First-principles data

HISS predicts that a substitutional gallium impurity at the silicon site in Co3ZrSi2 (P6/mmm, No. 191) (1 out of 12) has a density of states within about 0.4 eV of the Fermi level of 0.270 states/eV per atom.
r2SCAN+rVV10 gives a neutral vacancy on the cobalt sublattice in CoRuSr2O6 (C2/m, No. 12) (40-site supercell) a density of states within about 0.4 eV of the Fermi level of 0.407 states/eV per atom, a spin polarisation near the Fermi level of 37.97 %, a net spin moment of the cell of 20.16 μB and a largest spin moment on one atom of 2.990 μB.
N12 predicts that a neutral Co-on-Mo antisite in MoCo5 (R-3c) (36-atom cell) has a density of states within about 0.4 eV of the Fermi level of 1.370 states/eV per atom, a spin polarisation near the Fermi level of -33.51 %, a net spin moment of the cell of 33.1 μB and a largest spin moment on one atom of 1.427 μB.
r2SCAN+SOC predicts that Ru5Si3 (P6_3/mcm, No. 193) has a density of states within about 0.4 eV of the Fermi level of 0.651 states/eV per atom.
EV93 predicts that disilicon carbide (I4_1/amd, No. 141) has a density of states within about 0.4 eV of the Fermi level of 0.160 states/eV per atom.
DFT-HSE06 predicts that ScCu2Zn10 (P-1) has a density of states within about 0.4 eV of the Fermi level of 0.292 states/eV per atom.
DFT-r2SCAN predicts that a substitutional indium impurity at the magnesium site in ZnAu3Sc2Mg2 (P-4m2, No. 115) (1 out of 8) has a density of states within about 0.4 eV of the Fermi level of 0.449 states/eV per atom.
DFT-r2SCAN predicts that a substitutional silver impurity at the titanium site in Pd3Ti2 (C2/m, No. 12) (1 out of 12) has a density of states within about 0.4 eV of the Fermi level of 0.697 states/eV per atom.